tetragonal CaY2InO (P4/mmm)
functional: r2SCAN meta-GGA
Fermi-level density of states: 0.40 per eV per atom

tetragonal MgSc8S4 (I4/m)
functional: r2SCAN meta-GGA
Fermi-level density of states: 0.63 per eV per atom

tetragonal EuOs4B4 (P42/n)
functional: r2SCAN meta-GGA
Fermi-level density of states: 0.64 per eV per atom

La2Co2Al2C (C2/m)
functional: r2SCAN meta-GGA
Fermi-level density of states: 0.44 per eV per atom